Computed values

## cubic gadolinium zirconate (Fd-3m), (1 0 0) face
band alignment (HSE06, as a correction to r2SCAN+rVV10) results
remark: a learned potential puts a cut that couldn't be used 0.79 J/m² lower
lower of the HSE06 electron and hole injection barriers from CdTe: -2.43 eV
hole barrier height Φ_h from CdTe (HSE06, most stable facet): -2.43 eV
ΔE_c relative to CdTe (HSE06, most stable surface): 5.42 eV